The (11-21) facet of GaCoHf [P-62m] (2 Co termination above 2 Hf) was studied in DFT-r2SCAN, where its E_vac − E_F equals 4.14 eV.
The (110) facet of IrSrP [P213] (IrSrP termination above IrP) was studied in DFT-r2SCAN, where its E_vac − E_F equals 3.18 eV.
Within DFT-r2SCAN, the (010) facet of FePSe [P21/c] (PSe termination above Fe) is found to have an E_vac − E_F of 4.71 eV.
Within DFT-r2SCAN, the (100) facet of Al16Ru7Zr6 [Fm-3m] (4 Al termination above 4 Al and Zr) is found to have an E_vac − E_F of 3.73 eV.
Within DFT-r2SCAN, the (100) facet of ordered SrIn0.5Ga3.5 [P-4m2] (SrGa4 termination above SrInGa3) is found to have an E_vac − E_F of 3.77 eV.
The (101) facet of AgPt5Si [P4/mmm] (Pt termination above Pt and AgSi) was studied in DFT-r2SCAN, where its E_vac − E_F equals 5.05 eV.
The (100) surface of BaPt4Ge12 [Im-3] (ending in half a plane of Pt over 4 Ge) was studied in DFT-r2SCAN, where its E_vac − E_F equals 4.39 eV.
Within DFT-r2SCAN, the (10-11) surface of Ti2InC [P63/mmc] (ending in In over Ti and C) is found to have an E_vac − E_F of 4.08 eV.